Simulation summary

## Al occupying Ti sites at the (131) twin plane in C54 TiSi2, 1.37 solutes/nm², a < b < c setting
r2SCAN results
shortest Al–Si interatomic distance: 2.54 Å
shortest Al–Ti interatomic distance: 2.95 Å
Q_Bader of solute Al: 1.82 e
extra boundary-normal displacement of the grains compared with the clean boundary (positive = expansion): 0.06 Å